First-principles data

Formula  Space group  Case  Theory  Remark  Substitution energy [eV]
CdMg$_{3}$SeTe$_{3}$  Pmm2  In substituting for Mg (In$_\text{Mg}$) (next to 1 Se and 3 Te), 1 in 12  WC  doubtful: it includes the strain energy of another functional's geometry  2.0
CoCuAl$_{2}$  P4/mmm  Zn substituting for Al (Zn$_\text{Al}$), 1 in 16  r2SCAN  doubtful: it includes the strain energy of another functional's geometry  0.1
ordered Ge$_{0.25}$Si$_{0.75}$  R3  As substituting for Ge (As$_\text{Ge}$) (site 2 of 3), 1 in 6  SCAN  doubtful: it includes the strain energy of another functional's geometry  0.5
Ir$_{2}$Pd  I4/mmm  Ag substituting for Ir (Ag$_\text{Ir}$), 1 in 18  PBE  -  1.1
HfZrTiN$_{3}$  P3m1  vanadium substituting for Ti, under +3% of biaxial strain in the (0001) plane, 1 in 4  SevenNet-l3i5 (machine-learned potential)  -  1.7
InGaPAs  Pm  Sb substituting for As (Sb$_\text{As}$) (site 2 of 3), 1 in 6  PET-MAD-S 1.6 (machine-learned potential)  -  0.5
PtNi$_{3}$Al$_{4}$  C2/m  Pb substituting for Pt (Pb$_\text{Pt}$), 1 in 4  PBEsol  doubtful  4.6
ordered Hg$_{0.5}$Zn$_{0.5}$S  P3m1  Li substituting for Hg (Li$_\text{Hg}$), 1 in 9  PBEsol  doubtful  -1.4
ordered AlP$_{0.5}$As$_{0.5}$  R3m  Ga substituting for Al (Ga$_\text{Al}$) (next to 4 As), 1 in 16  PBE  -  0.3
Nb2CP  P63/mmc  S substituting for P, 1 in 8  PBEsol  -  -0.1
Li2MgSi  P-43m  Pt substituting for Li (site 1 of 3), 1 in 16  LDA  doubtful: it includes the strain energy of another functional's geometry  -1.0
ordered Ga$_{0.5}$Al$_{0.5}$N  Pmc2$_{1}$  Zn substituting for Al (Zn$_\text{Al}$), 1 in 8  PBEsol  doubtful: it includes the strain energy of another functional's geometry  4.5
cubic perovskite STO  -  S substituting for O (S$_\text{O}$), 1 in 24  PBEsol  -  4.7
Ge (germanium)  P4$_{3}$2$_{1}$2  Sb substitutional (Sb$_\text{Ge}$) (site 1 of 2), 1 in 24  PBEsol  doubtful  0.4
HfWO$_{5}$  Pmma  Ta substituting for W (Ta$_\text{W}$), 1 in 4  PBE  doubtful: it includes the strain energy of another functional's geometry  -1.2
CsCl-type LiHg  Pm-3m  Au substituting for Hg (Au$_\text{Hg}$), 1 in 16  optB88-vdW  doubtful  -0.5
MgZn$_{2}$S$_{2}$Se  P3m1  I substituting for Se (I$_\text{Se}$), under +1.5% of biaxial strain in the (0001) plane (on the ordered crystal's own axes), 1 in 4  PET-OMat-S+D3(BJ) (machine-learned potential)  -  1.1
W$_{3}$MoS$_{4}$Se$_{4}$  Pmm2  Te substituting for Se (Te$_\text{Se}$) (site 1 of 2), 1 in 8  SevenNet-0 (machine-learned potential)  doubtful: it includes the strain energy of another functional's geometry  0.8
CoCuSi$_{4}$  R-3m  Pd substituting for Cu (Pd$_\text{Cu}$), 1 in 4  PET-OMat-S (machine-learned potential)  -  -1.1
GeSb$_{2}$Te$_{4}$ (GST124)  R-3m  Li substituting for Ge (Li$_\text{Ge}$), 1 in 4  PET-MAD-S 1.6 (machine-learned potential)  -  -1.5
TiSnS$_{3}$Se  P3m1  Sb substituting for Sn (Sb$_\text{Sn}$), 1 in 4  MACE-MPA-0+D3(BJ) (machine-learned potential)  -  0.8
beta-silicon nitride  -  Ga substituting for Si (Ga$_\text{Si}$), 1 in 12  PBE+D3  doubtful: it includes the strain energy of another functional's geometry  3.3
TiSi$_{2}$C$_{3}$  P3m1  Zr substituting for Ti (Zr$_\text{Ti}$) (site 1 of 2), 1 in 8  AM05  doubtful: it includes the strain energy of another functional's geometry  0.6
cubic titanium carbide  -  Hf substituting for Ti (Hf$_\text{Ti}$), 1 in 16  PET-MAD-S 1.6 (machine-learned potential)  -  0.1
Si$_{2}$GeO$_{6}$  C2  Ag substituting for Ge (Ag$_\text{Ge}$), 1 in 4  PET-OMat-S (machine-learned potential)  -  8.3
SnSi$_{2}$CGe$_{2}$  P3m1  Bi substituting for Ge (Bi$_\text{Ge}$) (next to 3 Si and 1 Sn), 1 in 8  PBEsol  -  1.6
ordered Sn$_{0.5}$Si$_{0.5}$C  I-42d  Pb substituting for Sn (Pb$_\text{Sn}$), 1 in 8  PBE  -  1.4
BaGe  Cmcm  K substituting for Ba, 1 in 16  PET-MAD-S 1.6 (machine-learned potential)  -  1.1
ordered W$_{0.5}$Mo$_{0.5}$N  Pmc2$_{1}$  Nb substituting for Mo (Nb$_\text{Mo}$), 1 in 8  r2SCAN  -  -1.3
γ-indium monoselenide  R3m  As substituting for Se (As$_\text{Se}$) (site 1 of 2), 1 in 14  PET-OMat-S+D3(BJ) (machine-learned potential)  -  1.3
Rb$_{5}$CuSe$_{3}$  P31m  Te substituting for Se (Te$_\text{Se}$), 1 in 9  r2SCAN  -  0.2
bcc iron  Im-3m  Nb substitutional (Nb$_\text{Fe}$), 1 in 32  r2SCAN  doubtful: it includes the strain energy of another functional's geometry  -0.1